Simulation summary

## ordered Hf0.125Zr0.375Ti0.5N in R3m
r2SCAN results
E_form: -1.89 eV atom⁻¹